DFT results

Task: estimate the r²SCAN result for Mn2Fe intermetallic [I4/mmm].
Answer: manganese 3d density of states at the Fermi energy per eV per manganese atom 0.37 and iron 3d density of states at the Fermi energy per eV per iron atom 1.13

Q: What does r²SCAN+rVV10 give for La4GeSb2Se [P2/m]?
A: The selenium 4p density of states at the Fermi energy per eV per selenium atom is 0.010.

Task: estimate the r²SCAN result for titanium tantalum nitride (Ti3TaN4) [Pm-3m].
Answer: titanium 3d density of states at the Fermi energy per eV per titanium atom 0.79, tantalum 5d density of states at the Fermi energy per eV per tantalum atom 0.47 and nitrogen 2p density of states at the Fermi energy per eV per nitrogen atom 0.11

Q: What does r²SCAN give for La2Pd3Ga5 intermetallic [Ibam]?
A: The lanthanum 5d density of states at the Fermi energy per eV per lanthanum atom is 0.83, the lanthanum 4f density of states at the Fermi energy per eV per lanthanum atom is 0.099, the palladium 4d density of states at the Fermi energy per eV per palladium atom is 0.31, the gallium 4s density of states at the Fermi energy per eV per gallium atom is 0.041 and the gallium 4p density of states at the Fermi energy per eV per gallium atom is 0.47.

Task: estimate the r²SCAN result for In2Cu2PtIrTi2 [P-4m2].
Answer: titanium 3d density of states at the Fermi energy per eV per titanium atom 1.51, iridium 5d density of states at the Fermi energy per eV per iridium atom 0.38, platinum 5d density of states at the Fermi energy per eV per platinum atom 0.16, copper 3d density of states at the Fermi energy per eV per copper atom 0.26, indium 5s density of states at the Fermi energy per eV per indium atom 0.020 and indium 5p density of states at the Fermi energy per eV per indium atom 0.34

Task: estimate the r²SCAN result for BaNiIrGa [R3m].
Answer: barium 5d density of states at the Fermi energy per eV per barium atom 0.38, nickel 3d density of states at the Fermi energy per eV per nickel atom 0.88, iridium 5d density of states at the Fermi energy per eV per iridium atom 0.79, gallium 4s density of states at the Fermi energy per eV per gallium atom 0.045 and gallium 4p density of states at the Fermi energy per eV per gallium atom 0.34

Task: estimate the r²SCAN result for Sc3MgIr4 intermetallic [R-3m].
Answer: scandium 3d density of states at the Fermi energy per eV per scandium atom 0.37 and iridium 5d density of states at the Fermi energy per eV per iridium atom 0.20

Q: What does r²SCAN give for Ti6TaCo5 intermetallic [Immm]?
A: The titanium 3d density of states at the Fermi energy per eV per titanium atom is 0.55, the tantalum 5d density of states at the Fermi energy per eV per tantalum atom is 0.91 and the cobalt 3d density of states at the Fermi energy per eV per cobalt atom is 0.26.

Task: estimate the r²SCAN result for Sc3PtGa2Al3 [P-62m].
Answer: scandium 3d density of states at the Fermi energy per eV per scandium atom 0.48, platinum 5d density of states at the Fermi energy per eV per platinum atom 0.073, gallium 4s density of states at the Fermi energy per eV per gallium atom 0.008, gallium 4p density of states at the Fermi energy per eV per gallium atom 0.083 and aluminum 3p density of states at the Fermi energy per eV per aluminum atom 0.11

Task: estimate the r²SCAN result for FeIr5Al4 [P4/mmm].
Answer: iron 3d density of states at the Fermi energy per eV per iron atom 0.63, iridium 5d density of states at the Fermi energy per eV per iridium atom 0.20 and aluminum 3p density of states at the Fermi energy per eV per aluminum atom 0.043

Q: What does r²SCAN give for ZrTiAu6 [C2/m]?
A: The zirconium 4d density of states at the Fermi energy per eV per zirconium atom is 0.99, the titanium 3d density of states at the Fermi energy per eV per titanium atom is 1.37 and the gold 5d density of states at the Fermi energy per eV per gold atom is 0.084.

Q: What does r²SCAN give for Ca2Ni3CuP4 [P-4m2]?
A: The calcium 3d density of states at the Fermi energy per eV per calcium atom is 0.15, the nickel 3d density of states at the Fermi energy per eV per nickel atom is 0.47, the copper 3d density of states at the Fermi energy per eV per copper atom is 0.15 and the phosphorus 3p density of states at the Fermi energy per eV per phosphorus atom is 0.28.

Task: estimate the r²SCAN result for LaAuAs2 [P4/nmm].
Answer: lanthanum 5d density of states at the Fermi energy per eV per lanthanum atom 0.13, lanthanum 4f density of states at the Fermi energy per eV per lanthanum atom 0.062, gold 5d density of states at the Fermi energy per eV per gold atom 0.069, arsenic 4s density of states at the Fermi energy per eV per arsenic atom 0.021 and arsenic 4p density of states at the Fermi energy per eV per arsenic atom 0.30

Q: What does r²SCAN+rVV10 give for cesium plutonium vanadium sulfide (CsPuVS4) [P2_1/m]?
A: The plutonium 6d density of states at the Fermi energy per eV per plutonium atom is 0.11, the plutonium 5f density of states at the Fermi energy per eV per plutonium atom is 0.75, the vanadium 3d density of states at the Fermi energy per eV per vanadium atom is 0.95 and the sulfur 3p density of states at the Fermi energy per eV per sulfur atom is 0.092.

Task: estimate the r²SCAN result for Ni2Pt2Zn3 intermetallic [C2/m].
Answer: nickel 3d density of states at the Fermi energy per eV per nickel atom 0.93, platinum 5d density of states at the Fermi energy per eV per platinum atom 0.39 and zinc 3d density of states at the Fermi energy per eV per zinc atom 0.012

Q: What does r²SCAN give for Ca5YMg4 intermetallic [Pmmm]?
A: The calcium 3d density of states at the Fermi energy per eV per calcium atom is 0.77 and the yttrium 4d density of states at the Fermi energy per eV per yttrium atom is 1.20.